First-principles data

compound  symmetry  method  remark  maximum polar-mode LO frequency ω_LO [cm⁻¹]
In1 O3 Sc1  R-3  r²SCAN  -  672
Ag2 Mg1 S4 Sn1  P-42m  r²SCAN  -  370
Ba2 Hf1 Mo1 O6  I4/mmm  r²SCAN+U and HSE06  -  714
F6 Mg1 Se1  P2_1/c  r²SCAN  -  602
Cr1 O8 Ru1 Sr4  Cmmm  r²SCAN+U and HSE06  -  763
Ni1 O7 P2 Zn1  P2_1/c  r²SCAN+U and HSE06  -  1244
LiBrO4·H2O  C2/c  r²SCAN  -  3679
Sr2Mg(BO3)2  C2/m  r²SCAN  -  1388
K2YF5 (potassium yttrium pentafluoride)  Pnma  r²SCAN  -  465
ZnFeF4  Cmmm  r²SCAN+U and HSE06  -  538
H8 K1 N3  C222_1  r²SCAN and r²SCAN+rVV10  -  3475
NASICON-type BaTi4(PO4)6  -  r²SCAN  -  1238
Sm4N2S3  C2/m  r²SCAN  -  672
C2 Ca11 N10  P4_2/mnm  r²SCAN  -  2085
BiSnBS4  P21  r²SCAN and r²SCAN+rVV10  -  900
Hf2 N4 Sr1 Zn1  Cmcm  r²SCAN  -  788
AgTi2(PO4)3 (silver titanium phosphate)  R-3c  r²SCAN  -  1242
ordered LiTa0.75Nb0.25O3  R3  r²SCAN  -  911
Cr1 In2 O8 Sb1  Cmmm  r²SCAN+U and HSE06  -  835
B-V2O5  C2/c  r²SCAN  -  1008
Cu2FeF9  P-3m1  r²SCAN+U and HSE06  -  686
Hg2ZnS3  P3m1  r²SCAN  -  327
Mn2 Na2 S3  C2/c  r²SCAN and HSE06  -  356
MoO2F2  Pmc21  r²SCAN and r²SCAN+rVV10  has imaginary modes  1030